DFT results

r²SCAN+rVV10 predicts that CaCdF6Hg (P-6) has a shear modulus of 39 GPa and a Young's modulus E of 104 GPa.
r²SCAN+rVV10 gives Ga2O13Si5 (C2/c) a shear modulus of 174 GPa and a Young's modulus E of 437 GPa.
r2SCAN gives Al2Fe2Os2TiW (I-42d) a shear modulus of 150 GPa and a Young's modulus E of 377 GPa.
r2SCAN predicts that BiIr2O6 (P-31m) has a shear modulus of 59 GPa and a Young's modulus E of 156 GPa.
r²SCAN+U predicts that CrO5Ti (Pnma) has a shear modulus of 31 GPa and a Young's modulus E of 74 GPa.
r2SCAN gives N6Sc2WZr3 (C2/m) a shear modulus of 146 GPa and a Young's modulus E of 369 GPa.
r2SCAN gives CuInSc2 (Fm-3m) a shear modulus of 40 GPa and a Young's modulus E of 104 GPa.
r2SCAN gives Al7Ta16NbO48 (Cmmm) a shear modulus of 120 GPa and a Young's modulus E of 312 GPa.
r²SCAN+U predicts that BaCoO2 (Cmmm) has a shear modulus of 58 GPa and a Young's modulus E of 147 GPa.
r2SCAN gives SrB4O7 (P21212) a shear modulus of 133 GPa and a Young's modulus E of 312 GPa.
r2SCAN gives GaScY (I4/mmm) a shear modulus of 47 GPa and a Young's modulus E of 115 GPa.
r2SCAN predicts that Ru3W (P63/mmc) has a shear modulus of 176 GPa and a Young's modulus E of 449 GPa.
r2SCAN gives Ta6MoN7 (P31) a shear modulus of 252 GPa and a Young's modulus E of 614 GPa.
PBEsol predicts that AuInMg (F-43m) has a shear modulus of 22 GPa and a Young's modulus E of 60 GPa.
r2SCAN predicts that LiCu6O8 (P-1) has a shear modulus of 31 GPa and a Young's modulus E of 83 GPa.
r2SCAN gives Sc3CO2 (C2/c) a shear modulus of 138 GPa and a Young's modulus E of 330 GPa.
r2SCAN predicts that AgO (I41/a) has a shear modulus of 23 GPa and a Young's modulus E of 63 GPa.
r2SCAN gives VMoC (Pca21) a shear modulus of 153 GPa and a Young's modulus E of 389 GPa.
r2SCAN gives BiNaO6PrSc (Pc) a shear modulus of 71 GPa and a Young's modulus E of 183 GPa.
r2SCAN predicts that BFe3Ga (C2/m) has a shear modulus of 78 GPa and a Young's modulus E of 202 GPa.
r2SCAN gives HfHgB (P-3m1) a shear modulus of 57.4 GPa and a Young's modulus E of 151 GPa.
r²SCAN+D4 gives Ga3PtTe (R-3m) a shear modulus of 23 GPa and a Young's modulus E of 59 GPa.
r²SCAN+rVV10 predicts that Cs6NbSb3 (P21/m) has a shear modulus of 8 GPa and a Young's modulus E of 21 GPa.
r2SCAN gives Re6OsCN2 (P-6m2) a shear modulus of 232 GPa and a Young's modulus E of 588 GPa.
r2SCAN predicts that Rh4Pd2Be5 (I4/mmm) has a shear modulus of 96 GPa and a Young's modulus E of 249 GPa.
r2SCAN predicts that HfLi3O5Sc (Cm) has a shear modulus of 77 GPa and a Young's modulus E of 187 GPa.
r²SCAN+U gives FeO4W (Cmmm) a shear modulus of 107 GPa and a Young's modulus E of 278 GPa.
r²SCAN+U gives perovskite GdNiO3 (Pnma) a shear modulus of 82 GPa and a Young's modulus E of 215 GPa.
r2SCAN predicts that GdO9Ta3 (P21/m) has a shear modulus of 93 GPa and a Young's modulus E of 230 GPa.
r²SCAN+rVV10 gives La4AsP3 (Pm-3m) a shear modulus of 48 GPa and a Young's modulus E of 118 GPa.
r2SCAN predicts that AlHf3Ni4Sn3Ta (P-42m) has a shear modulus of 89 GPa and a Young's modulus E of 222 GPa.
r2SCAN predicts that Ga4Ni7Si3 (R3) has a shear modulus of 44 GPa and a Young's modulus E of 123 GPa.